Computed values

r2SCAN+rVV10 run on Y₆Se₅ (C2/m, No. 12) finished: ⟨V_Bader⟩(Y) = 19.7 Å³, ⟨V_Bader⟩(Se) = 31.3 Å³